First-principles data

- NaW3O9 (Pmmm): r2SCAN+rVV10, from the Fermi surface average Drude plasma frequency 3.05 eV
- YNiGe3 (Cmmm): r2SCAN, from the Fermi surface average Drude plasma frequency 4.11 eV
- Re2C (P63/mmc): PBEsol, from the Fermi surface average Drude plasma frequency 6.22 eV
- La3Y2Si3 (P63/mcm): r2SCAN, from the Fermi surface average Drude plasma frequency 1.98 eV
- KLaRhH6 (Pmmm): r2SCAN+rVV10, from the Fermi surface average Drude plasma frequency 3.03 eV
- TaNbS (P4/nmm): r2SCAN, from the Fermi surface average Drude plasma frequency 3.23 eV
- LiHg3 (P63/mmc): r2SCAN+rVV10, from the Fermi surface average Drude plasma frequency 6.85 eV
- RuBe12 (I4/mmm): PBE, from the Fermi surface average Drude plasma frequency 4.28 eV
- Li2PdPt (I4/mmm): r2SCAN+rVV10, from the Fermi surface average Drude plasma frequency 6.75 eV
- NaAg5As (P4/nmm): r2SCAN+rVV10, from the Fermi surface average Drude plasma frequency 4.65 eV
- Sr2NbO4 (I4/mmm): r2SCAN+rVV10, from the Fermi surface average Drude plasma frequency 2.98 eV
- Na6SnSb (P-3m1): r2SCAN, from the Fermi surface average Drude plasma frequency 2.04 eV